First-principles data

the reaction Mo(N(CH3)2)* + H* → Mo* + HN(CH3)2* on Si-terminated Mo5Si3(110) was studied in rev-vdW-DF2 (remark: this method puts whole depositions too far uphill), where its reaction energy (each species adsorbed separately) equals 1.14 eV.

The band of the Si-O stretch of OH bonded to Si (mixed with the bend of OH bonded to Si; the higher in wavenumber of 2 such; one mode per cell) at the reacting site before the step O-H* + O-SiH3* → (O)2SiH2* + H2 (earlier: SiH3(NiPr2) binds at O-H and loses NiPr2 as HNiPr2) on a-SiO2 surface at a coverage of 4.1 OH/nm² (slab model with a cell area of 1.5 nm²) was studied in DFT (PBEsol) (remark: not checked against measurements; one small patch, and a learned potential made the glass; rough, from few k-points), where its infrared intensity (per cell, summed over both in-plane directions) equals 61 km/mol.

Within r2SCAN+rVV10 on rescaled rev-vdW-DF2 geometries, the Si-terminated Mo3Si(110) slab with Br substituted at one Si site 3.2 Å below the surface (remark: the same calculation in rev-vdW-DF2 missed its lab check on pure metals) is found to have a substitution energy (Br taken from gaseous HBr minus ½ H2, Si returned to solid Si) of 5.67 eV.

Within r2SCAN+rVV10 with PBEsol's Born charges and ε∞, perovskite BaTiO3 with 1 Y for Ti and 1 Ta for Ti in 8 formula units (lowest arrangement found, stress-free, space group Cm, pseudocubic axes a ≤ b ≤ c, single domain at 0 K and fixed strain) (remark: this method missed its lab check; the cell is polar, so this may be a frozen ferroelectric's response) is found to have a lowest principal static permittivity of 22.6, a middle principal static permittivity of 57.3 and a highest principal static permittivity of 71.8.

the aqueous cleavage of the Si-N bond of Si(NHSiH3)(NH2)2-NHSiH3 (a cluster model of silicon nitride) by water (helped by H3PO4) (3 further explicit waters, etchant at 1 mol/L, associative path) was studied in PBE0-D3(BJ)/SMD//B3LYP-D4 (remark: this method missed its lab check), where its Gibbs energy of the reactant complex relative to the separated reactants (25 °C) equals -23.4 kJ/mol, its Gibbs energy of the first transition state relative to the separated reactants (Si-O forms, 25 °C) equals 15.5 kJ/mol, its Gibbs energy of the first intermediate relative to the separated reactants (adduct, 25 °C) equals -4.6 kJ/mol, its Gibbs energy of the second transition state relative to the separated reactants (H transfer, 25 °C) equals -0.4 kJ/mol, its Gibbs energy of the second intermediate relative to the separated reactants (adduct, 25 °C) equals 2.1 kJ/mol and its Gibbs energy of the third intermediate relative to the separated reactants (adduct, 25 °C) equals -56.3 kJ/mol.

Within PBEsol on r2SCAN geometries, Ni diffusing interstitially in titanium(IV) carbide (TiC) [Fm-3m, no. 225] (remark: not checked against measurements) is found to have a migration barrier (in all three dimensions) of 1.46 eV and a solution energy at the highest saddle (against bulk Ni) of 6.53 eV.

Within G₀W₀@r2SCAN + r2SCAN relaxation energies, W at an interstitial site (W_{i}) in B-ditantalum pentoxide (remark: a lower state may be missing; spin-orbit coupling matters here, and is left out; less sure for a partly filled d or f shell; a charge may not be stable; the host's gap is unsure; not converged with the cell's size; not checked against measurements) is found to have a transition level above valence band (+2/+1) of 3.48 eV and a transition level above valence band (+1/0) of 3.66 eV.

the gas-phase reaction W(CO)5(SMe2) → W(CO)5 + Me2S was studied in ωB97M-V//PBE0-D3(BJ) (remark: this method missed its lab check), where its bond dissociation enthalpy at 298 K equals 153.5 kJ/mol, its Gibbs energy of reaction at 298 K and 1 bar equals 104 kJ/mol, its Gibbs energy of reaction at 500 K and 1 bar equals 69 kJ/mol and its Gibbs energy of reaction at 700 K and 1 bar equals 34 kJ/mol.

Within a collision-limit estimate on CCSD(T)//PBE0-D3(BJ), the gas-phase reaction SiH2Et2 → SiH2Et + Et (remark: not checked against measurements) is found to have a log10 of an upper bound on the high-pressure rate constant in s⁻¹ (200 °C) of -19.2, a log10 of an upper bound on the high-pressure rate constant in s⁻¹ (300 °C) of -12.3 and a log10 of an upper bound on the high-pressure rate constant in s⁻¹ (400 °C) of -7.5.

An Al atom occupying a Si lattice site (Al_{Si}) in hafnon (hafnium(IV) silicate) was studied in r2SCAN with HSE06 band edges + a polaron self-interaction correction (remark: the host's gap may be too narrow; this method missed its lab check), where its transition level above valence band (0/-1) equals 1.17 eV and its transition level below conduction band (0/-1) equals 6.08 eV.

the gas-phase reaction W(vinyl)Cl5 → WCl5 + vinyl was studied in ωB97M(2)//PBE0-D3(BJ) (remark: not checked against measurements; spin-orbit coupling is treated only roughly), where its bond dissociation enthalpy at 298 K equals 141.0 kJ/mol.

Within r2SCAN+rVV10, the etch step (*Ge)(*Si)(*SiF)SiF + HF(g) → (*Ge)(*SiF)SiF2 + *SiH (HF breaking the Si-Si back bond; Ge in place of one of the site's Si neighbours) on Si(100)-(2×1), with one F on each dimer atom (1.18 nm² cell) (remark: its k-points omit Γ, so the gap may be too wide) is found to have a highest occupied level of the slab (before the step, relative to vacuum) of -6.74 eV and a lowest unoccupied level of the slab (before the step, relative to vacuum) of -5.31 eV.

the elementary step SiHF* + * → SiF* + H* on CoSi2(111) with Si termination was studied in rev-vdW-DF2 (remark: not checked against measurements), where its reaction energy (each species adsorbed separately) equals -0.12 eV.

Within harmonic transition-state theory on r2SCAN+rVV10//rev-vdW-DF2, the elementary step AlH(CH3)2F* → AlH(CH3)2* + F* on the Al-terminated (110) surface of γ-TiAl (remark: the same calculation in rev-vdW-DF2 missed its lab check on barriers; the slab's lower magnetic state isn't used) is found to have a log10 of the forward rate constant in s⁻¹ (200 °C) of 6.9, a log10 of the forward rate constant in s⁻¹ (300 °C) of 7.7, a log10 of the forward rate constant in s⁻¹ (400 °C) of 8.3 and a log10 of the backward rate constant in s⁻¹ (300 °C, per site at unit coverages) of 10.0.

Within r2SCAN molecular dynamics, the magnesium recoil atom in magnesium monoxide (MgO) [Fm-3m, no. 225] (E_PKA = 81 eV, one run, T = 0 K, 184 atoms, CN = 6 (O), initial velocity along [-1 -0.15 0.14], 12° off the PKA→bonded neighbor vector, impact parameter b = 0.4 Å to O 2.0 Å ahead) is found to have a potential energy over the perfect crystal's (at 386.69 fs) of 19.83 eV and a potential energy over the perfect crystal's (at 577.93 fs) of 15.70 eV.

Within rev-vdW-DF2, CH2OH* → CHOH* + H* on Rh(111) (remark: this method missed its lab check) is found to have an activation barrier from the adsorbed reactant of 0.37 eV.